Calculated properties

C7H3ClN2O2 (P-1) (at 3 GPa) was studied in HSE06+D3(BJ) (remark: doubtful), where its harmonic mean of the directional hole effective masses equals 2.740 m_0.
CuLi2IrH6 (P-3m1) was studied in PBEsol, where its harmonic mean of the directional hole effective masses equals 0.685 m_0, its G_Hill equals 15.78 GPa, its polycrystalline Young's modulus (Hill) equals 41.88 GPa, its elastic stiffness coefficient c11 equals 70.63 GPa and its elastic stiffness coefficient c12 equals 14.31 GPa.
Within r2SCAN, BAlN2 (Pca21) (-3% biaxial strain in the (001) plane) is found to have a harmonic mean of the directional hole effective masses of 0.740 m_0, a strain energy of 30.95 meV/atom and a mean in-plane stress (negative in compression) of -21.68 GPa.
Within r2SCAN, Cs2TiCl4IBr (I4mm) is found to have a harmonic mean of the directional hole effective masses of 1.053 m_0.
Cd3ZnHg2O6 (C2/c) was studied in AK13 (remark: doubtful), where its harmonic mean of the directional hole effective masses equals 1.246 m_0.
Within PBEsol, Mg2LuTaO6 (R3) (remark: doubtful) is found to have a harmonic mean of the directional hole effective masses of 1.921 m_0.
Within PBEsol, SrMg2As2O8 (P-3) (remark: doubtful) is found to have a harmonic mean of the directional hole effective masses of 7.787 m_0.
In2SeS (P-6m2) (+1% biaxial strain in the (0001) plane) was studied in r2SCAN+D3(BJ), where its harmonic mean of the directional hole effective masses equals 0.251 m_0, its strain energy equals 1.542 meV/atom and its mean in-plane stress (negative in compression) equals 0.891 GPa.
Cd4Hg2SeTe5 (Cm) was studied in r2SCAN, where its harmonic mean of the directional hole effective masses equals 0.130 m_0.
Within SCAN, ZnInAsSe (R3m) is found to have a harmonic mean of the directional hole effective masses of 0.106 m_0.
Within LDA, Pb4ZnSeTe4 (I4/mmm) is found to have a harmonic mean of the directional hole effective masses of 0.183 m_0.
Within vdW-DF, SrSnSb2O8 (C2/m) (remark: doubtful) is found to have a harmonic mean of the directional hole effective masses of 2.463 m_0.
Within vdW-DF-C09, Mg2Cd2SSe2Te (Amm2) is found to have a harmonic mean of the directional hole effective masses of 0.357 m_0.
Within PBEsol, Sr2TaNO3 (Immm) (at 8 GPa) is found to have a harmonic mean of the directional hole effective masses of 0.316 m_0.
Al4SeS3 (Cm) was studied in rev-vdW-DF2, where its harmonic mean of the directional hole effective masses equals 0.531 m_0.
BeMg2Te2Se (Cm) was studied in mBEEF, where its harmonic mean of the directional hole effective masses equals 0.540 m_0.